## PSiTe2Ti2 (P-4m2, No. 115)
r2SCAN+D3(BJ) results
theoretical density: 5.693 g/cm³
average distance from each atom to its closest neighbor: 2.633 angstrom
lattice parameter a: 3.504 angstrom
unit cell dimension c: 9.741 angstrom
average distance from the Ti site to its 8 nearest neighbors: 2.710 angstrom

## GaNbO$_4$ (gallium niobate) (I-4m2)
DFT-PBEsol results
Θ$_D$ (elastic): 445.5 K

## Sr$_2$NiCuSb$_2$ (P-6m2)
MACE-MPA-0 (machine-learned potential) results
G$_{Hill}$: 29.17 GPa
Young's modulus (Voigt–Reuss–Hill average): 73.00 GPa
elastic tensor component C$_{11}$: 102.8 GPa
elastic tensor component C$_{12}$: 42.66 GPa
elastic tensor component C$_{13}$: 25.21 GPa
elastic tensor component C$_{33}$: 65.40 GPa

## YCoNiB$_2$ (I-4m2)
TM results
mean atomic volume: 11.4 Å^3/atom